DFT results

* TiV3Se8 in R-3m: r2SCAN+rVV10 average QTAIM atomic volume of Ti 9.3 Å³, average QTAIM atomic volume of V 9.8 Å³, average QTAIM atomic volume of Se 27.2 Å³
* trigonal Nb₃TeBr₄Cl₃ in P3m1: HSE06 computed VBM–CBM gap 1.59 eV
* tetragonal BeCd₄Se₅ in I4̄: r2SCAN+rVV10 C11 78.9 GPa, C12 44.4 GPa, C13 50.8 GPa, C33 76.1 GPa, C44 27.3 GPa, C66 21.8 GPa
* MgZr2In in I4/mmm: r2SCAN σ_abs/V for a small spherical nanoparticle in water at λ = 400–700 nm 15 μm²/μm³, σ_abs/V for a small spherical nanoparticle in water at λ = 700–1350 nm 6.6 μm²/μm³
* K4CaPu3O12 in Im-3m: r2SCAN K/G 1.86, vl 5.40 km s⁻¹, transverse elastic wave velocity vt 3.02 km s⁻¹, Debye velocity 3.36 km s⁻¹, Debye temp. 402 K, minimum lattice contribution to the thermal conductivity 1.0 W/(m·K)
* triclinic C₂₄H₂₈B₂N₄Ni in P1̄: r2SCAN+rVV10 shifted to the HSE06 gap photon energy hν at the 1 per micron onset of direct absorption 4.18 eV, computed offset of the absorption onset above the band gap 0.08 eV, photon energy hν at the 10 per micron onset of direct absorption 4.89 eV, direct optical absorption coefficient α at λ = 589 nm 0.00 per μm, ideal solar conversion efficiency of a 0.5 micron thick PV cell without phonon-assisted absorption 0.0 %
* trigonal Pb₂Rb₂AsP in P3m1: r2SCAN+rVV10 Rb 4p electron count per atom (filled states) 6.0, occupied Rb 4p band center relative to the valence band maximum -12.11 eV, Pb 6s electron count per atom (filled states) 1.7, occupied Pb 6s band center relative to the valence band maximum -8.11 eV, Pb 6p electron count per atom (filled states) 2.3, As 4s electron count per atom (filled states) 1.7
* monoclinic CoY₂Ca in C2/m: r2SCAN cell volume per atom 29.1 Å³/atom
* monoclinic PdLi₂Rb₂O₄ in C2/m: r2SCAN + spin-orbit coupling SOC-corrected r2SCAN band gap 1.11 eV
* orthorhombic In₄Rh₂EuCa in Amm2: r2SCAN resistivity × MFP, worst axis 26.8 ×10⁻¹⁶ Ω m²
* trigonal LaBaCsCl₆ in P3̄1c: r2SCAN+rVV10 computed Eg (direct) 5.34 eV
* triclinic RuAgCl₄ in P1̄: r2SCAN+rVV10 density of states effective mass of holes 7.2 m₀, Nv at 300 K 4.8e+20 cm^-3, E(VB) − E(VB−1) in the spin channel of the valence-band maximum 0.13 eV
* monoclinic C₅H₅NO₃S in P2₁/c: r2SCAN+rVV10 main component Vzz of the EFG tensor at N 1.90 ×10²¹ V/m², N quadrupolar asymmetry parameter ηQ 0.46, size of the N NMR quadrupolar coupling CQ 0.941 MHz, highest zero-field quadrupole resonance frequency of the N nuclei 0.813 MHz, main component Vzz of the EFG tensor at S 1.14 ×10²¹ V/m², S quadrupolar asymmetry parameter ηQ 0.96
* orthorhombic FeCrB₂ in Amm2: r2SCAN enthalpy of formation -0.35 eV per atom
* orthorhombic V₅O₉B in Cmc2₁: r2SCAN+U effective mass of holes in the b direction 10 m₀, effective mass of holes in the a direction 15 m₀, m*h,∥c 15 m₀
* tetragonal HfPbLi₂F₈ in I4̄: r2SCAN shifted to the HSE06 gap + spin-orbit coupling index of refraction at 589 nm for light polarized perpendicular to the c-axis 1.63, index of refraction for c-polarized light (589 nm) 1.64